First-principles data

We ran DFT-r2SCAN on Pt2Ni2AgRu3 (space group I4mm) (on the lattice of Pt2Ni2CuRu3) and found that its density of states within about 0.2 eV of the Fermi energy is 1.371 states/eV per atom.

When ScGe₃ (space group P6₃/mmc) is calculated with DFT-r2SCAN (remark: doubtful), the density of states within about 0.2 eV of the Fermi energy is 0.527 states/eV per atom.

We ran OFR2 on FeNb₆Sb₂ (space group P6̄2m) and found that its density of states within about 0.2 eV of the Fermi energy is 0.714 states/eV per atom.

When Cr₂YSi₂ (space group I4/mmm) is calculated with DFT-r2SCAN, the density of states within about 0.2 eV of the Fermi energy is 0.404 states/eV per atom and the largest atomic spin magnetic moment is 3.224 μB.

We ran DFT-HSE06 on HfPt₂Ge₂ (space group I4/mmm) and found that its density of states within about 0.2 eV of the Fermi energy is 0.321 states/eV per atom.

When CoRuLaSi₂ (space group I4̄m2) is calculated with DFT-PBEsol, the density of states within about 0.2 eV of the Fermi energy is 0.536 states/eV per atom, the modulus of rigidity (Hill average) is 84.11 GPa, the Hill-averaged Young's modulus is 209.2 GPa, the single-crystal elastic constant C11 is 257.7 GPa, the single-crystal elastic constant C12 is 111.3 GPa and the single-crystal elastic constant C13 is 86.95 GPa.

We ran DFT-r2SCAN on NiPdMn (space group C2/m) (at 2.5 GPa) and found that its density of states within about 0.2 eV of the Fermi energy is 0.503 states/eV per atom, its spin polarisation near the Fermi level is -43.83 % and its largest atomic spin magnetic moment is 3.893 μB.

We ran DFT (LDA) on VBaO₃ (space group Pm3̄m) (uniaxial strain ∥ [111]: -3%) and found that its density of states within about 0.2 eV of the Fermi energy is 0.324 states/eV per atom.